Computed values

| Compound | Case | Theory | Remark | Electron transfer from the bottom layer to the top layer [×10¹² cm⁻²] |
|---|---|---|---|---|
| a parallel bilayer of WS2 in AbA BcB stacking | under a vertical pressure of 4 GPa, sites lettered from the bottom, anions in capitals | r2SCAN+rVV10 | not checked against measurements | 3.71 |
| a parallel bilayer of MoS2 in AbA BcB stacking | under a vertical pressure of 0.5 GPa, sites lettered from the bottom, anions in capitals | r2SCAN+rVV10 | not checked against measurements | 1.98 |